Computed values

the gas-phase reaction SiEt(OMe)3 → SiEt(OMe)2 + OMe was studied in ωB97M(2)//PBE0-D3(BJ) (remark: not checked against measurements), where its bond dissociation energy at 298 K (as an enthalpy) equals 511.4 kJ mol⁻¹.
Within r2SCAN, Ru_Ti in anatase titanium(IV) oxide (I41/amd, No. 141) is found to have a ruthenium Bader net charge at a total defect charge of +4 of 2.53 e, a ruthenium Bader net charge at a total defect charge of +3 of 2.44 e, a ruthenium Bader net charge at a total defect charge of +2 of 2.33 e, a ruthenium Bader net charge at a total defect charge of +1 of 2.23 e, a ruthenium Bader net charge at a total defect charge of 0 of 2.00 e and a ruthenium Bader net charge at a total defect charge of -1 of 1.72 e.
Al(C2H5)2(EtCp) adsorbed on Al-terminated RuAl(100) was studied in rev-vdW-DF2 (remark: this method missed its lab check on binding energies), where its Gibbs adsorption energy within the harmonic approximation at 200 °C and 10 Pa equals -0.24 eV, its Gibbs adsorption energy within the harmonic approximation at 300 °C and 10 Pa equals 0.09 eV and its Gibbs adsorption energy within the harmonic approximation at 400 °C and 10 Pa equals 0.42 eV.
The reaction Mn* + 2 Cl* + 2 CO(g) → Mn vacancy + MnCl2(CO)2(g) at a top Mn atom (originally bonded to 5 Cl) on MnCl2(10-14) (1.58 nm² cell) was studied in ωB97M-V//r2SCAN+rVV10 (remark: not checked against measurements; another spin state is close in energy), where its ΔE_rxn per atom removed (overall reaction) equals 2.52 eV.
F_O in a-Ga2O3 (mean over sites, Fermi level at the conduction band minimum, against ½F2 and ½O2) was studied in DD-PBE0 (remark: a learned potential made the glass; not checked against measurements), where its E_f (q = +1) equals 0.98 eV and its E_f (q = -1) equals -0.11 eV.
cyclo[CH(SiH2)CHCHCHCH](ads) → cyclo[CH(SiH)CHCHCHCH](ads) + H(ads) over Si-terminated CoSi2 (111) was studied in harmonic transition-state theory on rev-vdW-DF2 (remark: this method missed its lab check on barriers), where its log10 k_fwd (s⁻¹) at 200 °C equals 11.6, its log10 k_fwd (s⁻¹) at 300 °C equals 12.0, its log10 k_fwd (s⁻¹) at 400 °C equals 12.3 and its log10 of the reverse rate constant in s⁻¹ at 300 °C, per site at unit coverages equals 7.5.
S_Ni in nickel monoaluminide (Pm-3m, No. 221) was studied in r2SCAN + defect scattering theory (remark: not checked against measurements), where its residual resistivity per atomic percent in the dilute limit equals 12.8 μΩ cm per at.%.
gaseous ZrOI2⁻ (doublet, anion of: diiodooxozirconium) was studied in ωB97X-D3(BJ), where its Hirshfeld charge on Zr equals 0.26 e, its Hirshfeld charge on O equals -0.54 e, its q_Hirshfeld per I atom equals -0.36 e, its Hirshfeld atomic spin population of zirconium equals 0.94, its Hirshfeld atomic spin population of oxygen equals 0.00 and its integrated spin density on each I atom (Hirshfeld partitioning) equals 0.03.